Computed values

β-barium hexafluorozirconate by r²SCAN → net magnetization 0.0 μB per atom
Be-based ZIF with F at ring position 2 and N at ring positions 4 and 5 by PBE-D4 → optical refractive index 1.282, zero-frequency dielectric constant 1.92, density 0.963 g/cc
AlOs2Y2 (No. 15) by r²SCAN (remark: the magnetic order is undecided) → maximum local moment m_max 0.18 μB, saturation magnetic polarisation Js 0.07 T, Fermi-level spin polarization magnitude 15 %, E(lowest non-FM order) − E(FM) 4 meV per magnetic atom
cesium hexafluorotitanate (Cs2TiF6) (No. 164) by DD-r²SCANH with spin-orbit coupling → calculated VBM–CBM gap 10.4 eV